Computed values

DFT-r2SCAN predicts that Ca3Y5P4 in R-3m has a theoretical density of 3.22 g/cm³, an energy above the convex hull of competing phases of 26 meV atom⁻¹, a cohesive energy of the solid of 4.59 eV per atom and a density of states at the Fermi level of 0.44 per eV per atom.
r2SCAN+rVV10 predicts that Na2TeO3 in P21/c has a theoretical density of 4.36 g/cm³ and a cohesive energy of the solid of 3.88 eV per atom.
DFT-PBEsol gives Nb12AlGe2Te in Fm-3 a theoretical density of 8.62 g/cm³ and a density of states at the Fermi level of 1.39 per eV per atom.
DFT-r2SCAN gives LuHgIn<sub>2</sub> intermetallic in P4/mmm a theoretical density of 10.89 g/cm³, an energy above the convex hull of competing phases of -8 meV atom⁻¹, a cohesive energy of the solid of 2.79 eV per atom and a density of states at the Fermi level of 0.30 per eV per atom.
DFT-PBEsol predicts that TaV<sub>3</sub>H<sub>4</sub> (tantalum vanadium hydride) in C2/m has a theoretical density of 8.43 g/cm³ and a density of states at the Fermi level of 0.33 per eV per atom.
DFT-r2SCAN gives Cs<sub>2</sub>BiH (cesium bismuth hydride) in Cmcm a theoretical density of 3.86 g/cm³ and an energy above the convex hull of competing phases of 4 meV atom⁻¹.
DFT-r2SCAN predicts that LaOsSi (lanthanum osmium silicide) in P4/nmm has a theoretical density of 9.07 g/cm³, an energy above the convex hull of competing phases of -39 meV atom⁻¹, a cohesive energy of the solid of 6.28 eV per atom and a density of states at the Fermi level of 0.72 per eV per atom.
rev-vdW-DF2 gives Na2CuP in Cmcm a theoretical density of 2.99 g/cm³ and an energy above the convex hull of competing phases of -39 meV atom⁻¹.
DFT-r2SCAN predicts that KNO<sub>3</sub> in P6<sub>3</sub>mc has a theoretical density of 2.16 g/cm³, an energy above the convex hull of competing phases of -140 meV atom⁻¹ and a cohesive energy of the solid of 3.89 eV per atom. As measured, KNO3 (Pnma) has a cohesive energy of 1804.1 kJ/mol (enthalpy of atomisation at 298 K). As measured, KNO3 (α, Pnma) has a density of 2.11 g/cm³ (289 K).
DFT-r2SCAN predicts that AuSiAs in R3m has a theoretical density of 7.33 g/cm³ and a cohesive energy of the solid of 3.76 eV per atom.
r2SCAN+D4 gives AlPS<sub>4</sub> in P222 a theoretical density of 2.02 g/cm³ and an energy above the convex hull of competing phases of 19 meV atom⁻¹.
DFT-r2SCAN gives BaAg<sub>3</sub>Sn intermetallic in I4mm a theoretical density of 7.37 g/cm³, a cohesive energy of the solid of 3.07 eV per atom and a density of states at the Fermi level of 0.36 per eV per atom.
r2SCAN+rVV10 gives Ca<sub>2</sub>SiI<sub>6</sub> in R-3 a theoretical density of 4.20 g/cm³, an energy above the convex hull of competing phases of 111 meV atom⁻¹ and a cohesive energy of the solid of 3.23 eV per atom.
r2SCAN+rVV10 gives KTeSe in I-42d a theoretical density of 3.89 g/cm³ and a cohesive energy of the solid of 2.82 eV per atom.
r2SCAN+rVV10 predicts that MgAgAs-type HfNiSn has a theoretical density of 10.64 g/cm³, an energy above the convex hull of competing phases of -193 meV atom⁻¹ and a cohesive energy of the solid of 5.72 eV per atom. Experiment gives it a density of 10.5 g/cm³ (AgAsMg type, powder, X-ray density).
DFT-r2SCAN gives CsSnAs3O6 in R3 a theoretical density of 3.56 g/cm³, an energy above the convex hull of competing phases of 92 meV atom⁻¹ and a cohesive energy of the solid of 4.09 eV per atom.
r2SCAN+rVV10 gives RbCaAs in P4/nmm a theoretical density of 3.23 g/cm³, an energy above the convex hull of competing phases of -90 meV atom⁻¹ and a cohesive energy of the solid of 3.08 eV per atom.
DFT-r2SCAN predicts that Lu<sub>3</sub>(BO<sub>3</sub>)(CO<sub>3</sub>)<sub>3</sub> in R32 has a theoretical density of 5.09 g/cm³ and a cohesive energy of the solid of 6.62 eV per atom.
DFT-r2SCAN gives ordered Cs<sub>0.5</sub>Rb<sub>0.5</sub>N<sub>3</sub> in P4/m a theoretical density of 3.10 g/cm³, an energy above the convex hull of competing phases of 7 meV atom⁻¹ and a cohesive energy of the solid of 3.95 eV per atom.
r2SCAN+D4 predicts that BiPtBr in P4/nmm has a theoretical density of 10.53 g/cm³, an energy above the convex hull of competing phases of 82 meV atom⁻¹ and a density of states at the Fermi level of 0.33 per eV per atom.
DFT-r2SCAN predicts that La<sub>5</sub>Mg intermetallic in C2/m has a theoretical density of 5.78 g/cm³, an energy above the convex hull of competing phases of 32 meV atom⁻¹ and a density of states at the Fermi level of 1.40 per eV per atom.
r2SCAN+rVV10 gives Na<sub>3</sub>Bi<sub>4</sub>Sb (sodium bismuth antimonide) in P4/mmm a theoretical density of 7.34 g/cm³, an energy above the convex hull of competing phases of 67 meV atom⁻¹, a cohesive energy of the solid of 2.28 eV per atom and a density of states at the Fermi level of 0.41 per eV per atom.
r2SCAN+rVV10 gives BaIr intermetallic in P6<sub>3</sub>/mmc a theoretical density of 9.20 g/cm³, a cohesive energy of the solid of 5.18 eV per atom and a density of states at the Fermi level of 0.42 per eV per atom.
r2SCAN+rVV10 predicts that TlCa<sub>2</sub>SbTe<sub>4</sub> in C2/c has a theoretical density of 5.80 g/cm³, an energy above the convex hull of competing phases of 65 meV atom⁻¹ and a cohesive energy of the solid of 3.47 eV per atom.